Computed values

r²SCAN ΔSCF on HSE06 geometries run on commensurately strained Al0.25Ga0.75N on (0001) GaN, Ga atom (bonded to 3 N at 1.94 Å; 2.0 Å from the defect's centre; 6.1 Å into the Al0.25Ga0.75N from the interface at the N face (000-1) of GaN) at an N vacancy (charge +1; 6.1 Å into the Al0.25Ga0.75N from the interface at the Ga face (0001) of GaN) in a stack (remark: atoms' shifts narrowly missed their lab check; one small model of the interface; the alloy is an ordered stand-in) finished: XPS binding-energy shift of Ga 2p from the same atom's defect-free value = 0.50 eV
LAK ΔSCF on r²SCAN geometries run on amorphous mixed oxide of indium, gallium and zinc in the atomic proportions 3:1:1, Ga atom (neighbours O at 1.88, 1.96, 1.96 and 2.01 Å; H at 1.66 Å; nearest metal In at 2.95 Å; 1.66 Å from the defect) at an O vacancy with one H 2.8 Å away (charge -1; as H on metal; the missing O was bonded to 3 In and 1 Ga; the metals nearest to the vacant site are Ga at 1.4 Å, In at 2.0 Å, In at 2.5 Å, In at 3.6 Å and Ga at 3.9 Å) (remark: not checked against measurements; a learned potential made the glass; metals trap two of the electrons, and in HSE06 such forms are almost never as stable as charge +1; without the cell's charged background, about 0.2 eV higher per unit of positive charge) finished: gallium 2p core-level binding energy minus its mean value in the film without defects = -0.19 eV
HSE06 ΔSCF run on slab of GaN with SiO2-covered polar faces, Ga atom (bonded to 3 N at 1.86 Å; 2.4 Å from the defect's centre; 3.2 Å into the GaN from the interface at the Ga face (0001) of GaN) at an N vacancy (charge +3; 3.9 Å into the GaN from the interface at the Ga face (0001) of GaN) in a stack (remark: atoms' shifts narrowly missed their lab check; one small model of the interface; an unsure alignment) finished: XPS binding-energy shift of Ga 2p from the same atom's defect-free value = 2.06 eV
PBEsol ΔSCF on HSE06 geometries run on slab of GaN with Si3N4-covered polar faces, Ga atom (bonded to 3 N at 1.98 to 2.06 Å and 1 Ga at 2.61 Å; 1.8 Å from the defect's centre; 6.1 Å into the GaN from the interface at the Ga face (0001) of GaN) at an N vacancy (charge -1; 6.0 Å into the GaN from the interface at the N face (000-1) of GaN) in a stack (remark: atoms' shifts narrowly missed their lab check; one small model of the interface) finished: Ga 2p core-level shift (CLS) from the mean binding energy inside the GaN in the absence of the defect = -0.84 eV, Ga 2p initial-state shift with respect to the average binding energy in the interior of the GaN without the defect = -0.33 eV, Ga 2p CLS, final-state term (zero at the mean line inside defect-free GaN) = -0.51 eV
HSE06 ΔSCF run on Al2O3 on Ga-terminated GaAs(001), Ga atom (bonded to 1 O at 1.82 Å and 2 As at 2.37 to 2.38 Å; 0.0 Å from the defect's centre; 0.9 Å into the GaAs from the interface) at a Ga dangling bond (backed by two As and one O) (charge +1; 0.9 Å into the GaAs from the interface) in a stack (remark: atoms' shifts narrowly missed their lab check; one small model of the interface) finished: Ga 2p core-level shift (CLS) from the mean binding energy inside the GaAs in the absence of the defect = 1.22 eV
HSE06 ΔSCF run on slab of Al0.25Ga0.75N with Si3N4-covered polar faces, Ga atom (bonded to 4 N at 1.93 to 1.95 Å; 3.0 Å from the defect's centre; 3.3 Å into the Al0.25Ga0.75N from the interface at the metal face (0001) of Al0.25Ga0.75N) at interstitial H (charge +1; 1.4 Å into the Al0.25Ga0.75N from the interface at the metal face (0001) of Al0.25Ga0.75N) in a stack (remark: atoms' shifts narrowly missed their lab check; one small model of the interface) finished: Ga 2p core-level shift (CLS) from the mean binding energy inside the Al0.25Ga0.75N in the absence of the defect = 0.25 eV
LAK ΔSCF on r²SCAN geometries run on amorphous Ga-Zn mixed oxide with a molar Ga-to-Zn ratio of 1:2, Ga atom (neighbours O at 1.81, 1.84, 1.87 and 1.88 Å; nearest metal Zn at 2.68 Å), pristine, quenched model 6 (remark: not checked against measurements; a learned potential made the glass) finished: gallium 2p core-level binding energy minus its mean value in the film without defects = 0.14 eV
r²SCAN ΔSCF run on amorphous mixed oxide of indium, gallium and zinc in the atomic proportions 2:3:1, Ga atom (neighbours O at 1.84, 1.85 and 1.85 Å; H at 1.61 Å; nearest metal Ga at 3.08 Å; 1.61 Å from the defect) at an O vacancy holding two H (charge 0; as two H on metals; the missing O was bonded to 1 In and 2 Ga; nearest metals Ga at 1.8 Å, In at 2.2 Å, Ga at 2.4 Å, Ga at 3.4 Å and Ga at 3.8 Å) (remark: not checked against measurements; a learned potential made the glass) finished: gallium 2p core-level binding energy minus its mean value in the film without defects = -0.19 eV
r²SCAN ΔSCF run on amorphous InGaZnO4 of low density (5.24 g/cm³), Ga atom (neighbours O at 1.84, 1.86 and 1.89 Å; H at 1.53 Å; nearest metal Zn at 2.85 Å; 1.53 Å from the defect) at an O vacancy with one H 3.9 Å away (charge -1; as H on metal; the missing O was bonded to 2 In and 1 Ga; the metals nearest to the vacant site are In at 1.6 Å, In at 2.0 Å, In at 2.9 Å, In at 3.5 Å and Ga at 3.5 Å) (remark: not checked against measurements; a learned potential made the glass; metals trap two of the electrons, and in HSE06 such forms are almost never as stable as charge +1; without the cell's charged background, about 0.2 eV higher per unit of positive charge) finished: gallium 2p core-level binding energy minus its mean value in the film without defects = 0.30 eV
r²SCAN ΔSCF run on amorphous mixed oxide of indium, gallium and zinc in the atomic proportions 1:4:1, Ga atom (neighbours O at 1.86, 1.96, 2.01 and 2.03 Å; H at 1.57 Å; nearest metal Ga at 2.90 Å; 1.57 Å from the defect) at an O vacancy with one H 2.6 Å away (charge -1; as H on metal; the missing O was bonded to 1 In and 2 Ga; the metals nearest to the vacant site are Ga at 1.4 Å, In at 1.9 Å, Ga at 2.1 Å, Zn at 3.1 Å and Ga at 3.4 Å) (remark: not checked against measurements; a learned potential made the glass; metals trap two of the electrons, and in HSE06 such forms are almost never as stable as charge +1; without the cell's charged background, about 0.2 eV higher per unit of positive charge) finished: gallium 2p core-level binding energy minus its mean value in the film without defects = -0.74 eV
HSE06 ΔSCF on r²SCAN geometries run on amorphous In-Ga-Zn oxide (In:Ga:Zn = 3:2:1), metal with a share of the trapped electrons at an O vacancy holding one H (charge -1; with two electrons trapped on metals) (remark: not checked against measurements; a learned potential made the glass; without the cell's charged background, about 0.2 eV higher per unit of positive charge; most sites may ionize in a larger cell; some sites include a lasting rearrangement of the glass; most sites are probably less stable than at charge +1) finished: Ga 2p core-level shift (CLS) averaged over 18 Ga sites and referenced to the mean Ga binding energy in the defect-free film = -0.48 eV, minimum Ga 2p core-level binding-energy shift over 18 Ga sites (relative to the Ga mean in the defect-free film) = -0.98 eV, Ga 2p BE shift vs. the defect-free film's Ga mean (highest of 18 sites occupied by Ga) = 0.08 eV, Ga 2p XPS binding-energy shift from the element's average in the defect-free film (mean over the 13 sites 3-fold coordinated by O) = -0.56 eV, Ga 2p XPS binding-energy shift from the element's average in the defect-free film (mean over the 3 sites 4-fold coordinated by O) = -0.15 eV, In 3d core-level shift (CLS) averaged over 39 In sites and referenced to the mean In binding energy in the defect-free film = -0.49 eV
HSE06 ΔSCF on r²SCAN geometries run on amorphous Ga-Zn mixed oxide with a molar Ga-to-Zn ratio of 2:1, Ga atom (with a share of the trapped electrons; neighbours O at 1.84, 1.95 and 2.07 Å; nearest metal Ga at 2.64 Å; 1.54 Å from the defect) at an O vacancy (charge 0; the missing O was bonded to 3 Ga; nearest metals Ga at 1.4 Å, Ga at 1.5 Å, Ga at 2.8 Å, Ga at 3.4 Å and Ga at 3.6 Å) (remark: not checked against measurements; a learned potential made the glass; includes a lasting rearrangement of the glass) finished: gallium 2p core-level binding energy minus its mean value in the film without defects = -0.47 eV
r²SCAN ΔSCF run on amorphous In-Ga oxide (In:Ga = 1:2), Ga atom (neighbours O at 1.83, 1.89, 1.90 and 1.91 Å; H at 1.74 Å; nearest metal In at 2.90 Å; 1.74 Å from the defect) at interstitial H (charge -1; as H on metal; nearest metals Ga at 1.7 Å, In at 1.9 Å, In at 2.4 Å, Ga at 2.9 Å and Ga at 3.4 Å) (remark: not checked against measurements; a learned potential made the glass; usually not the lowest form at this charge; without the cell's charged background, about 0.2 eV higher per unit of positive charge) finished: gallium 2p core-level binding energy minus its mean value in the film without defects = -0.46 eV
LAK ΔSCF on r²SCAN geometries run on amorphous In-Ga mixed oxide with a molar In-to-Ga ratio of 1:5, Ga atom (neighbours O at 1.84, 1.84 and 1.84 Å; H at 1.62 Å; nearest metal In at 2.98 Å; 1.59 Å from the defect) at an O vacancy holding one H (charge +1; as H on metal; the missing O was bonded to 1 In and 2 Ga; nearest metals Ga at 1.6 Å, In at 2.3 Å, Ga at 2.7 Å, Ga at 2.9 Å and Ga at 3.2 Å) (remark: not checked against measurements; a learned potential made the glass; includes a lasting rearrangement of the glass; without the cell's charged background, about 0.2 eV higher per unit of positive charge) finished: gallium 2p core-level binding energy minus its mean value in the film without defects = 0.34 eV
r²SCAN ΔSCF run on amorphous Ga-Zn mixed oxide with a molar Ga-to-Zn ratio of 1:1, Ga atom (with a share of the trapped electrons; neighbours O at 1.94, 1.95 and 1.95 Å; nearest metal Zn at 2.35 Å; 2.52 Å from the defect) at interstitial H (charge -1; as a hydroxyl; nearest metals Ga at 2.5 Å, Zn at 2.6 Å, Zn at 2.7 Å, Ga at 2.7 Å and Ga at 3.6 Å) (remark: not checked against measurements; a learned potential made the glass; metals trap two of the electrons; includes a lasting rearrangement of the glass; without the cell's charged background, about 0.2 eV higher per unit of positive charge) finished: gallium 2p core-level binding energy minus its mean value in the film without defects = -0.13 eV
HSE06 ΔSCF on r²SCAN geometries run on wurtzite GaN (#186), Sr on the Ga site (Sr_Ga), charge -1, atom: Ga with 4 N at 1.88 to 1.98 Å, 3.2 Å from the defect (remark: such values missed their lab check, which had only other elements) finished: Ga 2p XPS chemical shift relative to the defect-free host = -0.52 eV
HSE06 ΔSCF on r²SCAN geometries run on amorphous Ga-Zn mixed oxide with a molar Ga-to-Zn ratio of 5:1, Ga atom (neighbours O at 1.81, 1.86, 1.94 and 2.18 Å; H at 1.68 Å; nearest metal Ga at 2.95 Å; 1.68 Å from the defect) at an O vacancy holding two H (charge +2; as one H on metal and a hydroxyl; the missing O was bonded to 3 Ga; nearest metals Ga at 1.9 Å, Ga at 2.0 Å, Ga at 2.1 Å, Zn at 3.0 Å and Ga at 3.1 Å) (remark: not checked against measurements; a learned potential made the glass; without the cell's charged background, about 0.2 eV higher per unit of positive charge) finished: gallium 2p core-level binding energy minus its mean value in the film without defects = 0.33 eV
HSE06 ΔSCF run on Al2O3/GaN(0001), Ga atom (bonded to 4 N at 1.85 to 1.98 Å; 3.1 Å from the defect's centre; 4.2 Å into the GaN from the interface at the N face (000-1) of GaN) at a Ga vacancy (charge -2; spin moment 1 μB; 4.2 Å into the GaN from the interface at the N face (000-1) of GaN) in a stack (remark: atoms' shifts narrowly missed their lab check; one small model of the interface; the glass has partly ordered; the mean of any spin-split line) finished: Ga 2p core-level shift (CLS) from the mean binding energy inside the GaN in the absence of the defect = -1.11 eV
LAK ΔSCF on r²SCAN geometries run on amorphous mixed oxide of indium, gallium and zinc in the atomic proportions 1:1:2, Ga atom (neighbours O at 1.83, 1.84 and 1.84 Å; H at 1.63 Å; nearest metal Zn at 3.10 Å; 1.63 Å from the defect) at an O vacancy holding one H (charge +1; as H on metal; the missing O was bonded to 2 Ga and 1 Zn; nearest metals Ga at 1.8 Å, Zn at 2.2 Å, Ga at 2.9 Å, Zn at 3.1 Å and Zn at 3.2 Å) (remark: not checked against measurements; a learned potential made the glass; includes a lasting rearrangement of the glass; without the cell's charged background, about 0.2 eV higher per unit of positive charge) finished: gallium 2p core-level binding energy minus its mean value in the film without defects = 0.22 eV
LAK ΔSCF on r²SCAN geometries run on amorphous mixed oxide of indium, gallium and zinc in the atomic proportions 1:3:6, Ga atom (neighbours O at 1.82, 1.84, 1.85 and 1.88 Å; nearest metal Zn at 2.84 Å; 3.35 Å from the defect) at an O vacancy (charge +2; the missing O was bonded to 1 Ga and 3 Zn; nearest metals Zn at 2.2 Å, Ga at 2.3 Å, Zn at 2.5 Å, Zn at 2.6 Å and Ga at 3.1 Å) (remark: not checked against measurements; a learned potential made the glass; includes a lasting rearrangement of the glass; without the cell's charged background, about 0.2 eV higher per unit of positive charge) finished: gallium 2p core-level binding energy minus its mean value in the film without defects = -0.12 eV
r²SCAN ΔSCF run on zinc-blende GaAs (#216), complex formed by a Ga antisite on the As site and Cu on the Ga site (Ga_As–Cu_Ga), charge -2, atom: Ga with 3 Ga at 2.40 Å and 1 Cu at 2.66 Å, part of the defect (remark: such values missed their lab check, which had only other elements; one k-point can split like atoms by about 0.3 eV) finished: Ga 2p XPS chemical shift relative to the defect-free host = -1.45 eV, initial-state contribution to the Ga 2p core-level shift relative to the perfect crystal = -1.16 eV, final-state contribution to the Ga 2p core-level shift relative to the perfect crystal = -0.29 eV
HSE06 ΔSCF on r²SCAN geometries run on amorphous mixed oxide of indium, gallium and zinc in the atomic proportions 2:1:1, Ga atom (with a share of the trapped electrons; neighbours O at 1.85, 1.85 and 2.00 Å; nearest metal Ga at 2.43 Å; 1.7 Å from the defect) at an O vacancy (charge 0; the missing O was bonded to 1 In and 2 Ga; nearest metals Ga at 1.1 Å, Ga at 1.7 Å, In at 2.6 Å, In at 3.0 Å and Zn at 3.3 Å) (remark: not checked against measurements; a learned potential made the glass) finished: gallium 2p core-level binding energy minus its mean value in the film without defects = -0.59 eV
LAK ΔSCF on r²SCAN geometries run on amorphous mixed oxide of indium, gallium and zinc in the atomic proportions 1:1:4, metal with a share of the trapped electrons at an O vacancy (charge 0) (remark: not checked against measurements; a learned potential made the glass; some sites include a lasting rearrangement of the glass) finished: Ga 2p core-level shift (CLS) averaged over 12 Ga sites and referenced to the mean Ga binding energy in the defect-free film = -0.31 eV, minimum Ga 2p core-level binding-energy shift over 12 Ga sites (relative to the Ga mean in the defect-free film) = -0.66 eV, Ga 2p BE shift vs. the defect-free film's Ga mean (highest of 12 sites occupied by Ga) = -0.01 eV, 1-standard-deviation spread of the Ga 2p XPS chemical shift over the 12 sites at which that atom is gallium = 0.17 eV
r²SCAN ΔSCF run on amorphous In-Ga mixed oxide with a molar In-to-Ga ratio of 2:1, Ga atom (with a share of the trapped electrons; neighbours O at 1.82, 1.95 and 2.02 Å; nearest metal Ga at 2.49 Å; 2.31 Å from the defect) at an O vacancy holding one H (charge -1; as H on metal; the missing O was bonded to 2 In and 2 Ga; nearest metals In at 1.9 Å, Ga at 2.1 Å, In at 2.2 Å, Ga at 2.3 Å and Ga at 3.4 Å) (remark: not checked against measurements; a learned potential made the glass; it may ionize in a larger cell; metals trap two of the electrons, and in HSE06 such forms are almost never as stable as charge +1; includes a lasting rearrangement of the glass; without the cell's charged background, about 0.2 eV higher per unit of positive charge) finished: gallium 2p core-level binding energy minus its mean value in the film without defects = -0.49 eV
HSE06 ΔSCF on r²SCAN geometries run on monoclinic ZrO2 (P21/c), Ga on Zr's site next to Si on Zr's site, charge -1, atom: Ga with 6 O at 1.92 to 2.09 Å, part of the defect (remark: such values missed their lab check, which had only other elements) finished: Ga 2p core-level binding energy shift relative to substitutional Ga on the Zr site in charge state -1 = -0.08 eV
PBEsol ΔSCF on r²SCAN geometries run on zinc-blende GaP (F-43m), S on P's site, charge +1, atom: Ga with 3 P at 2.34 Å and 1 S at 2.45 Å, 2.5 Å from the defect (remark: such values missed their lab check, which had only other elements; one k-point can split like atoms by about 0.3 eV) finished: Ga 2p XPS chemical shift relative to the defect-free host = 0.63 eV
LAK ΔSCF on r²SCAN geometries run on Ga2O3 in the amorphous phase, Ga atom (neighbours O at 1.91, 1.91, 1.92 and 1.99 Å; H at 1.64 Å; nearest metal Ga at 2.75 Å; 1.64 Å from the defect) at an O vacancy with one H 2.6 Å away (charge -1; as H on metal; the missing O was bonded to 4 Ga; the metals nearest to the vacant site are Ga at 1.5 Å, Ga at 1.8 Å, Ga at 2.3 Å, Ga at 2.3 Å and Ga at 3.3 Å) (remark: not checked against measurements; a learned potential made the glass; metals trap two of the electrons; without the cell's charged background, about 0.2 eV higher per unit of positive charge) finished: gallium 2p core-level binding energy minus its mean value in the film without defects = -0.28 eV
LAK ΔSCF on r²SCAN geometries run on amorphous mixed oxide of indium, gallium and zinc in the atomic proportions 1:3:2, Ga atom (neighbours O at 1.85, 1.85, 1.85 and 1.87 Å; nearest metal Zn at 3.10 Å; 3.13 Å from the defect) at interstitial H (charge +1; as a hydroxyl; nearest metals Ga at 2.4 Å, Zn at 2.6 Å, In at 3.0 Å, Ga at 3.1 Å and Zn at 3.3 Å) (remark: not checked against measurements; a learned potential made the glass; without the cell's charged background, about 0.2 eV higher per unit of positive charge) finished: gallium 2p core-level binding energy minus its mean value in the film without defects = 0.37 eV
r²SCAN ΔSCF run on amorphous Ga-Zn mixed oxide with a molar Ga-to-Zn ratio of 1:5, Ga atom (with a share of the trapped electrons; neighbours O at 1.89, 1.90 and 2.06 Å; nearest metal Zn at 2.42 Å; 3.33 Å from the defect) at interstitial H (charge -1; as a hydroxyl; nearest metals Ga at 2.4 Å, Zn at 2.4 Å, Zn at 2.8 Å, Zn at 3.0 Å and Zn at 3.1 Å) (remark: not checked against measurements; a learned potential made the glass; metals trap two of the electrons, and in HSE06 such forms are almost never as stable as charge +1; includes a lasting rearrangement of the glass; without the cell's charged background, about 0.2 eV higher per unit of positive charge) finished: gallium 2p core-level binding energy minus its mean value in the film without defects = -0.41 eV
LAK ΔSCF on r²SCAN geometries run on amorphous In-Ga mixed oxide with a molar In-to-Ga ratio of 1:1, Ga atom (neighbours O at 1.80, 1.83, 1.84 and 2.00 Å; nearest metal Ga at 2.77 Å; 2.45 Å from the defect) at an O vacancy (charge +2; the missing O was bonded to 1 In and 2 Ga; nearest metals In at 2.2 Å, Ga at 2.4 Å, Ga at 2.8 Å, In at 2.9 Å and In at 3.4 Å) (remark: not checked against measurements; a learned potential made the glass; includes a lasting rearrangement of the glass; without the cell's charged background, about 0.2 eV higher per unit of positive charge) finished: gallium 2p core-level binding energy minus its mean value in the film without defects = 0.39 eV
HSE06 ΔSCF on r²SCAN geometries run on amorphous In-Ga-Zn oxide (In:Ga:Zn = 2:1:2), Ga atom (with a share of the trapped electrons; neighbours O at 1.92, 1.94 and 2.01 Å; nearest metal Zn at 2.49 Å; 1.58 Å from the defect) at an O vacancy (charge 0; the missing O was bonded to 2 In, 1 Ga and 1 Zn; nearest metals Zn at 1.5 Å, Ga at 1.6 Å, In at 2.7 Å, In at 2.7 Å and Zn at 3.2 Å) (remark: not checked against measurements; a learned potential made the glass) finished: gallium 2p core-level binding energy minus its mean value in the film without defects = -0.30 eV
PBEsol ΔSCF on HSE06 geometries run on amorphous HfO2 on amorphous In3GaZn2O8, Ga atom (bonded to 3 O at 1.85 to 1.97 Å and 1 Zn at 2.48 Å; 1.4 Å from the defect's centre; 1.1 Å into the amorphous In3GaZn2O8 from the interface) at an O vacancy (charge 0; 0.5 Å into the amorphous In3GaZn2O8 from the interface) in a stack (remark: atoms' shifts narrowly missed their lab check; one small model of the interface) finished: XPS binding-energy shift of Ga 2p from the same atom's defect-free value = -0.21 eV, Ga 2p ΔBE, initial-state part (with defect minus without, same atom) = 0.34 eV, contribution of final-state screening to the gallium 2p XPS shift compared with the same atom without the defect = -0.55 eV